Crystal	System	Functional	Remark	Result
aqueous cleavage of the Ge-O bond of GeH2(GeH3)-OH (a cluster model of germanium) by H2O2 (keeping its O-O bond)	3 further explicit waters, etchant at 1 mol/L, associative path	ωB97M-V/SMD//B3LYP-D4	this method missed its lab check; the change with temperature is unreliable	Δ‡G at 80 °C (greatest increase from the reactants or any preceding local minimum) 109.5 kJ/mol; per-bond log10 TST rate (rate in s⁻¹) for 1 M etchant at T = 80 °C -3.3
interstitial C at the asymmetric 35.4° grain boundary (1 -4 1)/(-11 -4 5) (Σ27) in bcc Mo	site ranked 14 of 67 from the most stable by a learned potential, 0.79 solute atoms per nm²	r2SCAN + Landauer transport	this method missed its lab check on pure metals' clean boundaries	solute contribution to the specific grain boundary resistance 0.015 fΩ m²; resistance-area product 0.960 fΩ m²; mean electron reflection probability for incidence from the (1 -4 1) grain 54.3 %; mean electron reflection probability for incidence from the (-11 -4 5) grain 53.6 %; Landauer conductance per unit area 0.5618 ×10¹⁵ S/m²
bare RuAl(110) surface	Cl atom (bonded to S, and to Ru of the surface) of intact adsorbed SOCl2, coverage 1.00 per nm²	r2SCAN on r2SCAN+rVV10 geometries	partly dissociated, with a bond stretched by over 18%; at best metastable, as a reacted form is lower	Bader atomic charge q(Cl) in the electronic ground state -0.41 e; Bader charge of Cl with the core hole (hole charge included) 0.02 e; screening electrons gained by the adsorbate with the core hole (Bader count, which overstates charge transfer) 0.66
Kr + Kr system (two neutral atoms in free space)	lowest electronic state found, spin-unrestricted	scalar-relativistic Hartree-Fock	unlike r2SCAN's	Nα − Nβ at R = 1.6 Å 2
O diffusion along the Σ5 (210)[001] symmetric tilt grain boundary in fcc Rh	-	DFT (r2SCAN)	this method missed its lab check	segregation energy relative to the most stable site in bulk Rh (negative = favourable) -1.49 eV
beta-Si3N4	Sn dopant on a Si site, charge -1, spin 1/2, about Cs symmetry	hybrid DFT (HSE06)	this charge is never the stable one	total spin population on the N atoms 0.54 electrons; total spin population on the Si atoms 0.05 electrons; total spin population on the Sn atoms 0.41 electrons
a-In–Ga–Zn–O with cation ratio In:Ga:Zn = 2:2:1	O atom (bonded to 2 In, 1 Ga and 1 Zn at 1.88 to 2.23 Å), defect-free, quenched sample 5	DFT (r2SCAN)	such values missed their lab check; a learned potential made the glass	¹⁷O quadrupole coupling constant (C_Q) 2.21 MHz; EFG asymmetry parameter η 0.39
film of HfO2 on SiO2-covered Si(001)	O atom (bonded to 2 Si at 1.59 to 1.67 Å with an angle of 139°; 3.5 Å from the defect's centre; 0.8 Å into the amorphous SiO2 from the Si/SiO2 interface at the channel's lower face) at a Si dangling bond (backed by three Si) (charge -1; 0.4 Å into the Si from the Si/SiO2 interface at the channel's lower face) in a stack	r2SCAN ΔSCF on HSE06 geometries	atoms' shifts narrowly missed their lab check; one small model of the interface	O 1s core-level shift relative to the mean binding energy inside the defect-free amorphous SiO2 on the channel's upper face -1.23 eV
Sn-substituted Pbca ZrO2 (antipolar orthorhombic), Sn/(all cations) = 25%	stress-free, one quasi-random Zr24Sn8O64 cell	DFT (PBEsol)	not checked against measurements	relative energy with respect to the ferroelectric Pca2_1 phase -2.7 meV per formula unit
monoclinic ZrO2(-111) with a bridging hydroxyl coverage of 4.5 OH/nm²	reaction O-H* + MoO2Cl2 → O-MoO2Cl* + HCl (first ligand exchange), 1.33 nm² cell	transition-state theory on RPBE//r2SCAN+rVV10	r2SCAN+rVV10 missed its lab check on barriers	log10(k/s⁻¹) from the adsorbed state at 100 °C 11.8; log10(k/s⁻¹) from the adsorbed state at 200 °C 12.0; log10(k/s⁻¹) from the adsorbed state at 300 °C 12.1; log10(k/s⁻¹) from the adsorbed state at 400 °C 12.2
bare Si(100) in the p(2×2) buckled-dimer reconstruction	C atom (in C2H6B; bonded to 3 H and B; one of 2 alike) of reacted BMe3 (split into C2H6B (on Si) and CH3 (on Si)), coverage 0.85 per nm²	r2SCAN ΔSCF on r2SCAN+rVV10 geometries	not checked against measurements; other products may be lower	core-level C 1s binding-energy shift (relative to C bonded to 3 H and B in gaseous BMe3) -0.65 eV; initial-state part of the C 1s shift (relative to C bonded to 3 H and B in gaseous BMe3) 1.10 eV; final-state (screening) part of the C 1s shift (relative to C bonded to 3 H and B in gaseous BMe3) -1.75 eV
amorphous In2O3 (a-In2O3)	In atom (neighbours O at 2.12, 2.15, 2.30, 2.33, 2.39 and 2.54 Å; H at 1.84 Å; nearest metal In at 3.14 Å; 1.84 Å from the defect) at an O vacancy holding two H (charge 0; as two H on metals; the missing O was bonded to 4 In; nearest metals In at 2.0 Å, In at 2.2 Å, In at 2.3 Å, In at 2.6 Å and In at 3.7 Å)	DFT (r2SCAN)	not checked against measurements; a learned potential made the glass; with the core hole its sign may differ	initial-state In 1s binding energy relative to the average for indium in the defect-free film 0.47 eV; change in the atom's initial-state In 1s binding energy on introducing the defect -0.07 eV